Relaxed structures from a DFT study of a Ga vacancy near the interface of SiO2 on the polar faces of Al0.25Ga0.75N

They can include metastable forms and reference structures, such as a clean host or a free molecule. Learned potentials proposed many of the starting structures, and made any amorphous part.

A periodic cell (Al20Ga58H6N75O73Si33, net moment 1 μB), relaxed in r2SCAN:
265
Lattice="11.4786 0 0 -0.4415 11.4701 0 0.8757 -0.6175 24.9292" pbc="T T T"
N 8.631 7.134 0.488
N 5.619 7.765 0.494
N 9.444 4.104 0.662
N 6.251 4.878 0.715
N 0.209 6.448 0.676
N 7.264 1.878 0.83
N 1.078 3.359 0.845
N 3.269 5.808 0.836
N 7.826 10.281 0.838
N 4.597 11.223 0.755
N 1.94 0.352 0.937
N 10.435 1.071 0.938
N 10.799 9.534 0.884
N 4.132 2.683 0.991
Ga 8.075 5.379 1.24
Ga 11.191 4.685 1.327
Ga 10.341 7.682 1.291
Ga 7.177 8.469 1.289
Ga 6.881 0.057 1.365
Ga 9.065 2.35 1.401
Al 5.06 6.241 1.382
Al 1.079 10.012 1.386
Al 0.638 1.619 1.488
Ga 5.935 3.154 1.476
Ga 2.812 4.008 1.457
Ga 1.877 7.102 1.484
Al 9.515 10.808 1.473
Ga 3.678 0.9 1.575
N 8.061 5.433 3.226
N 6.791 0.089 3.303
N 0.649 1.64 3.348
N 8.998 2.385 3.341
N 11.194 4.683 3.279
N 5.038 6.22 3.291
N 10.303 7.705 3.254
N 7.176 8.469 3.251
N 1.107 9.991 3.289
N 9.457 10.778 3.337
N 5.935 3.205 3.397
N 2.831 4.009 3.388
N 1.966 6.997 3.415
N 3.725 0.884 3.46
N 4.124 9.224 3.503
Ga 9.414 4.194 3.926
Al 6.343 4.978 3.926
Ga 8.522 7.216 3.901
Al 5.424 8.009 3.907
Ga 10.792 9.487 3.921
Ga 7.662 10.255 3.935
Ga 1.945 0.325 3.983
Ga 10.341 1.11 3.956
Ga 7.226 1.866 3.978
Ga 4.155 2.69 4.016
Ga 1.054 3.436 3.974
Al 3.304 5.754 3.962
Ga 0.162 6.458 3.957
Al 2.428 8.775 3.971
Ga 4.592 10.976 3.973
N 6.353 4.96 5.828
N 5.463 7.996 5.841
N 1.943 0.34 5.906
N 10.335 1.109 5.889
N 7.213 1.838 5.917
N 4.138 2.668 5.943
N 1.012 3.443 5.906
N 9.463 4.205 5.878
N 3.262 5.753 5.861
N 0.19 6.433 5.912
N 8.544 7.235 5.861
N 2.386 8.733 5.91
N 10.779 9.506 5.859
N 7.635 10.303 5.895
N 4.627 11.034 5.957
Al 4.165 9.249 6.436
Al 6.785 0.089 6.519
Ga 3.724 0.845 6.52
Ga 0.624 1.627 6.52
Ga 8.997 2.395 6.478
Ga 5.928 3.188 6.525
Ga 2.796 3.965 6.502
Al 11.194 4.683 6.495
Ga 8.101 5.456 6.534
Ga 5.046 6.238 6.542
Al 1.941 6.975 6.468
Ga 10.312 7.735 6.499
Ga 7.199 8.495 6.531
Ga 1.059 10.023 6.517
Ga 9.438 10.777 6.48
N 6.788 0.109 8.415
N 8.995 2.384 8.4
N 2.82 3.915 8.434
N 11.194 4.657 8.377
N 1.942 6.943 8.371
N 10.291 7.766 8.443
N 4.202 9.226 8.38
N 9.456 10.768 8.418
N 3.685 0.887 8.478
N 0.659 1.581 8.459
N 5.887 3.226 8.479
N 8.054 5.438 8.493
N 5.082 6.235 8.537
N 7.161 8.477 8.498
N 1.074 10.094 8.474
Ga 2.404 8.756 8.919
Ga 10.321 1.101 9.01
Al 4.133 2.675 8.97
Ga 0.129 6.455 8.976
Ga 7.678 10.278 9.033
Ga 4.579 11.034 9.034
Al 1.967 0.368 9.08
Ga 7.229 1.907 9.054
Ga 1.045 3.39 9.083
Ga 9.429 4.16 9.056
Ga 3.297 5.678 9.067
Ga 8.533 7.233 9.137
Ga 10.79 9.532 9.111
Al 6.34 4.949 9.17
Al 5.441 8.005 9.166
N 4.098 2.73 10.808
N 10.313 1.118 10.916
N 0.164 6.484 10.901
N 2.378 8.681 10.852
N 1.997 0.385 11.03
N 7.273 1.915 11.002
N 1.006 3.307 11.029
N 9.446 4.101 10.97
N 7.71 10.288 10.951
N 4.546 11.02 11.034
N 6.329 4.935 11.136
N 3.22 5.719 11.054
N 8.553 7.236 11.078
N 10.838 9.571 11.111
Al 1.891 6.953 11.185
N 5.36 8.076 11.165
Ga 6.804 0.112 11.537
Ga 3.81 0.994 11.498
Al 0.563 1.536 11.6
Al 9.033 2.366 11.595
Ga 5.838 3.084 11.599
Ga 11.212 4.672 11.562
Ga 1.195 10.036 11.586
Ga 9.449 10.827 11.563
Ga 2.765 3.893 11.691
Ga 8.174 5.406 11.699
Ga 7.233 8.534 11.704
Al 3.957 9.327 11.654
Ga 4.985 6.221 11.834
Ga 10.345 7.735 11.778
O 5.115 1.999 13.048
O 2.661 9.709 13.091
O 11.722 0.955 13.22
H 2.818 3.799 13.21
O 6.952 -0.075 13.308
O 9.314 2.13 13.29
O 11.395 5.146 13.302
H 10.549 7.852 13.292
O 8.696 5.26 13.419
O 7.549 8.901 13.473
O 4.969 6.098 13.671
O 9.095 11.034 13.782
Si 10.303 1.079 13.997
Si 7.513 10.397 14.05
Si 10.088 5.246 14.225
Si 5.229 2.308 14.646
Si 2.974 9.312 14.675
O 6.388 3.46 14.799
O 3.27 7.737 14.757
O 4.344 10.126 14.866
Si 4.141 6.385 15.023
O 3.743 2.72 15.138
O 10.089 6.561 15.213
O 10.162 4.011 15.262
O 3.007 5.243 15.297
O 10.637 1.464 15.532
O 5.671 1.064 15.562
O 6.897 10.447 15.56
O 1.169 3.245 15.71
O 1.788 9.638 15.727
Si 2.708 3.743 15.835
Si 5.366 10.952 15.804
O 7.747 5.583 15.938
Si 11.082 2.961 16.037
Si 7.13 4.069 16.112
Si 8.927 6.672 16.313
O 5.055 6.574 16.395
O 8.547 8.257 16.516
O 10.779 9.709 16.539
O 8.148 2.997 16.776
Si 0.83 9.438 17.031
O 5.941 4.255 17.207
Si 9.368 9.419 17.306
O 4.834 10.629 17.288
O 3.033 3.726 17.403
O 10.648 3.074 17.608
O 8.508 10.765 17.612
Si 5.588 5.749 17.722
O 0.927 7.944 17.705
O 9.455 6.21 17.777
Si 9.094 2.968 18.107
O 1.266 10.555 18.144
O 6.911 6.268 18.563
Si 3.086 4.618 18.726
Si 5.293 -0.279 18.793
O 1.777 5.574 18.784
O 4.373 5.608 18.775
O 9.815 8.934 18.794
Si 8.395 0.076 18.942
O 8.938 1.586 18.916
O 4.374 1.048 18.966
Si 8.437 5.781 18.964
O 6.809 0.13 19.088
O 8.597 4.168 19.093
Si 1.315 7.099 19.052
Si 1.503 -0.336 19.656
O 2.593 7.891 19.658
O 4.358 9.93 19.701
O 1.968 1.194 19.852
O 3.225 3.485 19.866
Si 3.437 1.887 20.012
O 11.586 6.962 20.136
Si 9.839 9.85 20.139
O 11.007 10.961 20.099
O 8.477 10.707 20.239
O 8.946 6.476 20.331
Si 3.142 9.181 20.436
O 1.943 10.233 20.675
Si 10.252 7.151 21.019
O 10.029 8.738 21.279
O 4.152 1.765 21.444
O 3.568 8.68 21.919
O 5.96 -0.096 21.999
Si 5.194 1.212 22.534
O 10.318 6.496 22.542
O 6.128 8.125 22.728
O 1.396 7.268 22.894
Ga 6.068 9.938 22.977
O 6.054 2.446 23.203
Si 2.707 8.135 23.169
O 8.83 3.756 23.284
O 11.524 4.212 23.274
O 7.774 6.014 23.279
O 1.688 0.402 23.417
O 10.446 1.785 23.365
O 2.824 4.769 23.354
O 5.488 5.517 23.417
O 7.667 10.664 23.496
Ga 1.155 5.578 23.617
O 8.712 8.239 23.56
O 10.332 10.244 23.608
O 4.206 0.584 23.715
Ga 7.08 3.944 23.708
Si 9.198 6.716 23.691
Si 6.441 6.928 23.727
Si 10.29 3.32 23.775
Ga 11.436 0.423 23.901
O 2.348 9.488 24.041
Si 8.868 9.769 24.006
Si 2.923 -0.309 24.116
Si 3.982 5.565 24.07
O 3.677 7.197 24.108
H 8.124 1.242 24.735
N 5.024 10.076 24.659
H 2.005 2.748 24.75
H 11.635 8.994 24.792
H 5.037 2.032 24.902

A periodic cell (Al20Ga58H6N75O73Si33, charge +1, net moment 2 μB), relaxed in r2SCAN:
265
Lattice="11.4786 0 0 -0.4415 11.4701 0 0.8757 -0.6175 24.9292" pbc="T T T"
N 8.631 7.142 0.483
N 5.62 7.742 0.48
N 9.422 4.103 0.64
N 6.263 4.871 0.689
N 0.188 6.47 0.666
N 7.251 1.857 0.823
N 1.053 3.411 0.823
N 3.294 5.724 0.794
N 7.773 10.297 0.821
N 4.601 11.171 0.813
N 1.904 0.516 0.93
N 10.425 1.086 0.911
N 4.16 2.7 0.948
N 10.767 9.554 0.853
Ga 8.07 5.391 1.236
Ga 11.14 4.69 1.317
Ga 10.319 7.706 1.301
Ga 7.149 8.48 1.288
Al 0.959 10.235 1.317
Ga 6.847 0.057 1.42
Ga 9.04 2.351 1.388
Ga 2.822 3.943 1.447
Al 5.079 6.222 1.366
Al 9.464 10.829 1.448
Ga 3.72 0.925 1.497
Al 0.587 1.705 1.498
Ga 5.953 3.156 1.47
Ga 1.849 6.744 1.516
N 8.061 5.439 3.215
N 10.3 7.716 3.246
N 7.176 8.475 3.244
N 1.124 9.987 3.173
N 6.801 0.094 3.333
N 0.637 1.658 3.344
N 8.996 2.393 3.326
N 11.19 4.696 3.263
N 5.04 6.215 3.272
N 9.455 10.787 3.311
N 3.743 0.884 3.391
N 5.94 3.208 3.385
N 2.829 4.008 3.369
N 1.969 7.001 3.358
N 4.13 9.216 3.476
Ga 1.964 0.344 3.939
Ga 9.408 4.196 3.927
Al 6.346 4.978 3.926
Ga 8.514 7.221 3.903
Al 5.425 8.008 3.902
Al 2.438 8.788 3.931
Ga 10.793 9.501 3.894
Ga 7.667 10.253 3.946
Ga 10.332 1.116 3.958
Ga 7.23 1.874 3.99
Ga 4.163 2.681 4.003
Ga 1.05 3.449 3.98
Al 3.325 5.744 3.964
Ga 0.138 6.468 3.965
Ga 4.591 10.97 3.956
N 6.353 4.963 5.821
N 3.259 5.757 5.846
N 5.463 7.996 5.83
N 10.788 9.514 5.827
N 1.947 0.338 5.86
N 10.334 1.111 5.88
N 7.214 1.843 5.917
N 4.137 2.666 5.923
N 1.012 3.449 5.899
N 9.464 4.208 5.87
N 0.193 6.438 5.897
N 8.547 7.239 5.854
N 2.379 8.732 5.864
N 7.64 10.302 5.894
N 4.624 11.033 5.937
Al 4.162 9.25 6.427
Al 6.783 0.089 6.516
Ga 3.725 0.843 6.513
Ga 0.629 1.624 6.509
Ga 8.998 2.397 6.485
Ga 5.926 3.19 6.527
Ga 2.798 3.965 6.501
Al 11.194 4.686 6.497
Ga 8.101 5.459 6.537
Ga 5.048 6.241 6.545
Al 1.943 6.981 6.465
Ga 10.313 7.746 6.495
Ga 7.197 8.496 6.535
Ga 1.065 10.027 6.505
Ga 9.442 10.779 6.48
N 6.787 0.108 8.409
N 0.664 1.579 8.444
N 8.997 2.385 8.399
N 2.823 3.917 8.426
N 11.196 4.662 8.372
N 1.944 6.948 8.357
N 10.295 7.771 8.434
N 4.199 9.226 8.368
N 9.459 10.767 8.41
N 3.685 0.889 8.463
N 5.886 3.226 8.473
N 8.055 5.44 8.489
N 5.081 6.236 8.531
N 7.161 8.478 8.495
N 1.078 10.097 8.457
Ga 2.404 8.757 8.926
Ga 10.325 1.101 9.009
Al 4.133 2.675 8.973
Ga 0.133 6.46 8.977
Ga 7.679 10.28 9.035
Ga 4.579 11.034 9.036
Al 1.972 0.37 9.082
Ga 7.229 1.905 9.057
Ga 1.047 3.389 9.08
Ga 9.431 4.162 9.058
Ga 3.295 5.681 9.07
Ga 8.535 7.236 9.139
Ga 10.794 9.536 9.114
Al 6.341 4.949 9.171
Al 5.439 8.007 9.167
N 4.1 2.73 10.806
N 10.316 1.117 10.91
N 0.167 6.485 10.899
N 2.378 8.682 10.854
N 2.004 0.387 11.028
N 7.273 1.913 11.003
N 1.008 3.305 11.022
N 9.448 4.101 10.967
N 7.713 10.288 10.951
N 4.547 11.02 11.031
N 6.331 4.933 11.132
N 3.219 5.72 11.051
N 8.555 7.237 11.077
N 10.843 9.573 11.108
Al 1.891 6.954 11.203
N 5.36 8.075 11.161
Ga 6.806 0.11 11.543
Ga 3.818 0.998 11.519
Al 0.565 1.533 11.601
Al 9.035 2.365 11.595
Ga 5.837 3.082 11.603
Ga 11.214 4.671 11.56
Ga 1.198 10.041 11.597
Ga 9.451 10.828 11.573
Ga 2.765 3.892 11.69
Ga 8.176 5.405 11.7
Ga 7.233 8.535 11.708
Al 3.959 9.329 11.658
Ga 4.988 6.218 11.834
Ga 10.346 7.736 11.78
O 5.098 1.98 13.047
O 2.667 9.716 13.096
O 11.72 0.936 13.213
H 2.817 3.796 13.209
O 6.947 -0.075 13.315
O 9.32 2.123 13.287
O 11.402 5.141 13.299
H 10.551 7.854 13.293
O 8.703 5.254 13.417
O 7.536 8.9 13.478
O 4.977 6.072 13.666
O 9.089 11.027 13.781
Si 10.304 1.069 13.997
Si 7.503 10.394 14.062
Si 10.095 5.236 14.224
Si 5.221 2.286 14.652
O 3.27 7.715 14.721
Si 2.981 9.293 14.676
O 6.39 3.431 14.794
O 4.355 10.093 14.885
Si 4.147 6.371 15.015
O 3.74 2.712 15.144
O 10.098 6.549 15.214
O 10.164 3.997 15.257
O 3.013 5.233 15.304
O 10.642 1.452 15.531
O 5.647 1.042 15.575
O 6.892 10.447 15.576
O 1.169 3.238 15.714
O 1.808 9.609 15.745
Si 2.708 3.736 15.843
Si 5.356 10.934 15.832
O 7.755 5.565 15.934
Si 11.083 2.95 16.038
Si 7.131 4.051 16.104
Si 8.934 6.654 16.312
O 5.062 6.575 16.384
O 8.556 8.239 16.521
O 10.808 9.659 16.564
O 8.145 2.981 16.776
Si 0.863 9.428 17.058
O 5.939 4.249 17.193
Si 9.386 9.389 17.315
O 4.81 10.611 17.316
O 3.023 3.721 17.415
O 10.646 3.061 17.608
O 8.539 10.744 17.617
Si 5.599 5.746 17.707
O 9.465 6.193 17.778
O 1.008 7.964 17.789
Si 9.092 2.953 18.105
O 1.282 10.58 18.142
O 6.922 6.259 18.556
Si 3.108 4.612 18.735
Si 5.298 -0.319 18.83
O 1.803 5.57 18.838
O 4.387 5.61 18.767
O 9.819 8.904 18.81
Si 8.407 0.056 18.937
O 8.933 1.571 18.914
O 4.387 1.008 19.049
Si 8.443 5.765 18.96
O 6.821 0.087 19.086
O 8.598 4.153 19.095
Si 1.355 7.092 19.126
Si 1.504 -0.323 19.652
O 2.612 7.848 19.829
O 4.377 9.889 19.76
O 1.95 1.213 19.854
O 3.27 3.48 19.877
Si 3.426 1.881 20.039
Si 9.843 9.836 20.142
O 11.013 10.945 20.102
O 11.601 6.944 20.182
O 8.485 10.695 20.244
O 8.95 6.457 20.337
Si 3.143 9.193 20.519
O 1.95 10.258 20.678
Si 10.246 7.146 21.021
O 10.023 8.73 21.294
O 4.068 1.763 21.516
O 5.96 -0.055 21.944
O 3.526 8.806 22.072
Si 5.185 1.221 22.527
O 10.322 6.501 22.559
O 6.108 8.142 22.705
Ga 6.041 9.965 22.9
O 1.362 7.389 23.008
O 6.036 2.462 23.199
O 8.842 3.748 23.239
O 1.674 0.301 23.328
O 10.488 1.8 23.324
O 11.535 4.231 23.286
O 2.789 4.858 23.307
O 7.761 6.005 23.27
Si 2.709 8.184 23.31
O 5.449 5.58 23.38
O 7.648 10.67 23.427
Ga 1.115 5.641 23.583
O 8.674 8.233 23.561
O 10.301 10.238 23.627
O 4.263 0.507 23.736
Si 10.297 3.326 23.748
Ga 7.106 3.94 23.685
Si 9.185 6.717 23.689
Si 6.438 6.95 23.707
Ga 11.427 0.414 23.871
Si 8.822 9.773 23.986
Si 2.911 -0.246 24.131
Si 3.97 5.584 24.054
O 3.609 7.204 24.283
O 2.458 9.504 24.317
H 8.096 1.197 24.729
H 1.97 2.804 24.728
N 5.248 9.836 24.724
H 11.562 8.993 24.761
H 5.101 2.09 24.86

A periodic cell (Al20Ga58H6N75O73Si33, charge +3), relaxed in HSE06:
265
Lattice="11.4786 0 0 -0.4415 11.4701 0 0.8757 -0.6175 24.9292" pbc="T T T"
N 8.637 7.178 0.474
N 5.632 7.818 0.464
N 9.434 4.137 0.621
N 6.273 4.912 0.654
N 0.2 6.485 0.655
N 4.71 10.78 0.749
N 7.25 1.894 0.79
N 1.077 3.44 0.806
N 3.316 5.776 0.762
N 10.798 9.574 0.834
N 7.827 10.325 0.813
N 1.915 0.549 0.9
N 10.439 1.112 0.878
N 4.185 2.744 0.896
N 4.095 9.873 0.854
Ga 8.087 5.421 1.231
Ga 11.155 4.718 1.313
Al 5.094 6.268 1.346
Ga 10.343 7.724 1.299
Ga 7.21 8.478 1.289
Al 0.971 10.26 1.321
Ga 9.077 2.4 1.372
Ga 2.833 4.022 1.422
Al 9.53 10.853 1.449
Ga 7.085 0.154 1.488
Al 0.577 1.745 1.485
Ga 5.97 3.213 1.467
Ga 1.856 6.775 1.501
Ga 3.527 1.168 1.606
N 8.077 5.46 3.198
N 5.058 6.243 3.246
N 10.317 7.736 3.234
N 7.198 8.496 3.23
N 1.149 10.012 3.161
N 6.812 0.112 3.324
N 0.662 1.675 3.322
N 9.009 2.408 3.301
N 2.854 4.026 3.339
N 11.207 4.714 3.25
N 1.987 7.027 3.336
N 9.476 10.809 3.299
N 3.765 0.903 3.396
N 5.956 3.234 3.365
N 4.152 9.247 3.432
Ga 9.426 4.218 3.929
Al 6.364 5.011 3.927
Ga 8.534 7.236 3.911
Al 5.443 8.029 3.906
Al 2.461 8.804 3.937
Ga 10.811 9.512 3.902
Ga 1.954 0.347 3.968
Ga 10.35 1.138 3.962
Ga 7.249 1.916 4.007
Ga 4.192 2.734 4.033
Ga 1.067 3.472 3.978
Al 3.341 5.771 3.959
Ga 0.157 6.486 3.966
Ga 7.701 10.255 3.967
Ga 4.612 10.978 3.997
N 6.364 4.98 5.809
N 3.273 5.772 5.83
N 8.559 7.257 5.847
N 5.473 8.018 5.817
N 10.805 9.531 5.821
N 1.963 0.355 5.862
N 10.35 1.128 5.87
N 7.226 1.86 5.91
N 4.151 2.684 5.924
N 1.029 3.464 5.885
N 9.476 4.223 5.858
N 0.207 6.456 5.885
N 2.402 8.753 5.851
N 7.655 10.321 5.889
N 4.638 11.05 5.932
Al 6.801 0.106 6.532
Ga 3.735 0.862 6.534
Ga 0.641 1.644 6.522
Ga 9.016 2.414 6.495
Ga 5.941 3.213 6.544
Ga 2.807 3.987 6.512
Al 11.208 4.702 6.498
Ga 8.113 5.476 6.543
Ga 5.059 6.259 6.549
Al 1.958 6.996 6.466
Ga 10.327 7.761 6.506
Ga 7.208 8.51 6.546
Al 4.178 9.261 6.455
Ga 1.079 10.039 6.519
Ga 9.462 10.797 6.492
N 1.955 6.962 8.347
N 6.796 0.12 8.409
N 0.674 1.59 8.442
N 9.005 2.394 8.396
N 2.832 3.931 8.422
N 11.206 4.672 8.364
N 10.306 7.782 8.432
N 4.209 9.24 8.37
N 9.469 10.777 8.407
N 3.696 0.9 8.462
N 5.896 3.239 8.472
N 8.063 5.451 8.481
N 5.091 6.249 8.519
N 7.171 8.49 8.49
N 1.089 10.108 8.454
Ga 2.413 8.767 8.934
Ga 10.335 1.11 9.018
Al 4.141 2.689 8.981
Ga 0.145 6.469 8.981
Ga 7.69 10.292 9.046
Al 1.982 0.381 9.097
Ga 7.238 1.917 9.068
Ga 1.054 3.4 9.088
Ga 9.441 4.173 9.06
Ga 3.304 5.696 9.075
Ga 8.544 7.245 9.146
Ga 10.804 9.547 9.129
Ga 4.588 11.046 9.054
Al 6.349 4.964 9.181
Al 5.449 8.017 9.177
N 4.105 2.738 10.805
N 2.382 8.69 10.849
N 10.319 1.12 10.908
N 0.177 6.488 10.897
N 2.016 0.394 11.035
N 7.275 1.92 11.004
N 1.01 3.312 11.021
N 9.451 4.109 10.959
N 3.224 5.732 11.041
N 7.72 10.297 10.952
N 4.549 11.027 11.031
N 6.332 4.941 11.133
N 8.559 7.241 11.076
N 10.85 9.583 11.111
Al 1.897 6.963 11.206
N 5.366 8.079 11.158
Ga 6.811 0.113 11.548
Ga 3.829 1.011 11.538
Al 0.567 1.537 11.601
Al 9.043 2.373 11.59
Ga 5.839 3.089 11.604
Ga 11.214 4.675 11.568
Ga 1.205 10.048 11.606
Ga 9.456 10.835 11.594
Ga 2.768 3.902 11.684
Ga 8.178 5.409 11.705
Ga 7.238 8.542 11.708
Al 3.963 9.331 11.657
Ga 4.986 6.226 11.844
Ga 10.354 7.741 11.781
O 5.072 1.976 13.04
O 2.665 9.677 13.098
O 11.713 0.916 13.201
H 2.824 3.814 13.207
O 6.926 -0.085 13.316
O 9.33 2.127 13.276
O 11.373 5.136 13.304
H 10.56 7.848 13.299
O 8.685 5.222 13.419
O 7.532 8.905 13.474
O 4.941 6.082 13.673
O 9.072 11.032 13.753
Si 10.302 1.066 13.985
Si 7.489 10.395 14.057
Si 10.071 5.213 14.234
Si 5.185 2.26 14.652
Si 2.959 9.258 14.685
O 6.357 3.393 14.817
O 3.231 7.684 14.771
O 4.337 10.046 14.897
Si 4.122 6.345 15.035
O 3.704 2.679 15.141
O 10.053 6.528 15.218
O 10.155 3.984 15.277
O 3.003 5.195 15.322
O 10.633 1.434 15.519
O 5.602 1.007 15.562
O 6.879 10.442 15.573
O 1.15 3.216 15.744
O 1.772 9.596 15.736
Si 5.334 10.907 15.82
Si 2.688 3.703 15.859
Si 11.065 2.925 16.048
O 7.724 5.514 15.953
Si 7.102 4.003 16.126
Si 8.896 6.608 16.32
O 5.041 6.528 16.406
O 8.51 8.19 16.544
O 10.765 9.61 16.563
O 8.119 2.935 16.797
Si 0.826 9.4 17.038
O 5.923 4.203 17.223
Si 9.352 9.336 17.315
O 4.786 10.598 17.314
O 3.014 3.676 17.431
O 10.618 3.001 17.619
Si 5.577 5.699 17.724
O 8.515 10.693 17.65
O 9.433 6.148 17.785
O 0.988 7.943 17.781
Si 9.07 2.903 18.117
O 1.215 10.562 18.128
O 6.897 6.209 18.585
Si 3.09 4.571 18.746
Si 5.261 -0.336 18.817
O 1.785 5.532 18.84
O 4.371 5.56 18.792
O 9.785 8.862 18.817
Si 8.369 0.015 18.941
O 8.902 1.522 18.943
Si 8.419 5.71 18.962
O 6.788 0.034 19.102
O 4.362 0.985 19.081
O 8.584 4.102 19.114
Si 1.344 7.057 19.098
Si 1.443 -0.353 19.633
O 2.608 7.81 19.796
O 4.354 9.884 19.785
O 1.919 1.167 19.883
O 3.235 3.442 19.903
Si 3.386 1.847 20.057
Si 9.804 9.796 20.132
O 10.947 10.93 20.097
O 11.6 6.933 20.178
O 8.94 6.409 20.34
O 8.4 10.613 20.279
Si 3.094 9.163 20.484
O 1.881 10.2 20.646
Si 10.235 7.116 20.99
O 9.983 8.696 21.29
O 4.029 1.71 21.554
O 6.073 0.048 21.821
O 3.483 8.789 22.041
Ga 6.412 10.031 22.346
Si 5.218 1.227 22.497
O 10.321 6.501 22.553
O 6.105 8.307 22.761
O 1.322 7.426 23.05
O 6.037 2.474 23.194
O 8.867 3.802 23.224
O 1.746 0.366 23.331
O 10.474 1.816 23.337
O 11.567 4.231 23.276
O 2.807 4.912 23.287
O 5.441 5.711 23.336
O 7.756 6.069 23.251
Si 2.679 8.205 23.291
O 7.656 10.679 23.466
Ga 1.122 5.658 23.566
O 8.682 8.268 23.566
O 10.332 10.279 23.599
O 4.416 0.363 23.727
Si 10.316 3.353 23.729
Ga 7.135 3.954 23.656
Si 9.196 6.744 23.673
Si 6.456 7.03 23.684
Ga 11.477 0.453 23.828
Si 3.977 5.654 24.026
Si 8.876 9.797 23.988
Si 2.972 -0.238 24.098
O 3.588 7.255 24.285
O 2.501 9.536 24.313
H 8.115 1.219 24.699
H 1.98 2.835 24.713
H 11.601 9.007 24.743
H 5.123 2.114 24.806
